Calculated properties

r2SCAN predicts that a (201) slab of monoclinic Ag9 Mg5 in Cm has a γ$_{surf}$ of 0.99 J/m².
r2SCAN+rVV10 gives a (21$\bar{3}$0) slab of trigonal Al3 Lu1 Te6 in P$\bar{3}$1c a γ$_{surf}$ of 0.42 J/m².
r2SCAN+U+rVV10 predicts that the (001) surface of Cu9O8(O2) in P-1 has a γ$_{surf}$ of 0.56 J/m².
r2SCAN+rVV10 gives a (101) slab of tetragonal Au1 Cs2 N3 in P4/mbm a γ$_{surf}$ of 0.33 J/m².